Calculated properties

Q: What does HSE06 give for RhZnScO4 (space group Imma) (-0.75% (100) biaxial strain)?
A: The computed smallest valence-to-conduction band gap at the same k-point is 2.695 eV.

Task: estimate the N12-SX result for Pb4MgS5 (space group Immm).
Answer: computed smallest valence-to-conduction band gap at the same k-point 1.447 eV

Q: What does CAM-B3LYP give for Al2GaB2Sb5 (space group R3m)?
A: The computed smallest valence-to-conduction band gap at the same k-point is 2.641 eV.

Q: What does HSE06 give for Zn3BeS4 (space group P-43m) (-0.8% [001] uniaxial strain)?
A: The computed smallest valence-to-conduction band gap at the same k-point is 4.007 eV.